Computed values

Within hybrid DFT (HSE06), a (110) film of TiPt2Al (about 8 Å thick) is found to have a N(E) within ~0.2 eV of E_F of 0.446 states/eV per atom.
Within r2SCAN+SOC, the (001) surface plane of Pt8Te [I4/mmm] (5.9 Å thick) is found to have a N(E) within ~0.2 eV of E_F of 1.149 states/eV per atom.
Within DFT-PBEsol, AlAgZr2 [I4/mmm] is found to have a N(E) within ~0.2 eV of E_F of 0.935 states/eV per atom and an avg. Fermi velocity v_F of 4.030 10⁵ m/s.
The (001) surface plane of V2TaSi6 [C222] (6.4 Å thick) was studied in r2SCAN+SOC, where its N(E) within ~0.2 eV of E_F equals 0.786 states/eV per atom.
Within BEEF-vdW, Sn2Ir2Ba [I4/mmm] is found to have a N(E) within ~0.2 eV of E_F of 0.350 states/eV per atom.
Zn3Au2PdZr3 [P-62m] was studied in HISS, where its N(E) within ~0.2 eV of E_F equals 0.416 states/eV per atom.
Within DFT (r2SCAN), the (11-20) surface of Ru2Ni2Cu3 [R3m] (5.1 Å film) (remark: doubtful: the cells may be in different spin or electronic states, so their differences needn't come from the stated change) is found to have a N(E) within ~0.2 eV of E_F of 1.295 states/eV per atom.
The (110) surface plane of Ti5CN4 [I4/mmm] (6.3 Å thick) was studied in TM, where its N(E) within ~0.2 eV of E_F equals 0.353 states/eV per atom.
Within DFT-PBEsol, the (001) surface plane of La4SrSe5 [I4/mmm] (15.1 Å thick) is found to have a N(E) within ~0.2 eV of E_F of 0.472 states/eV per atom.
The (001) surface plane of Cu2AuPd2 [C2/m] (8.6 Å thick) was studied in DFT (r2SCAN), where its N(E) within ~0.2 eV of E_F equals 0.384 states/eV per atom.
GaCu2Hf2 [P4/mbm] was studied in r2SCAN+SOC, where its N(E) within ~0.2 eV of E_F equals 0.482 states/eV per atom.
Within DFT (r2SCAN), the (010) surface plane of AlPt3Fe2 [Cmmm] (5.8 Å thick) is found to have a N(E) within ~0.2 eV of E_F of 0.574 states/eV per atom, a spin polarization near E_F of -61.96 % and a maximum site-projected spin moment of 3.339 μB.
Within hybrid DFT (HSE06), the (010) surface of Pd3Sb2 [Ibam] (10.9 Å film) is found to have a N(E) within ~0.2 eV of E_F of 0.352 states/eV per atom.
A (001) film of ScNiAl2 (about 13 Å thick, with Sn for the outermost Al) was studied in SCAN+rVV10 (remark: doubtful: the average over energy may be far from the value at the Fermi level itself, and can even change the other way), where its N(E) within ~0.2 eV of E_F equals 0.699 states/eV per atom.
HfZrRuRh [F-43m] was studied in optB88-vdW, where its N(E) within ~0.2 eV of E_F equals 0.752 states/eV per atom.
Within hybrid DFT (HSE06), the (11-20) surface plane of Zn2CuBa [R-3m] (6.4 Å thick) is found to have a N(E) within ~0.2 eV of E_F of 0.552 states/eV per atom.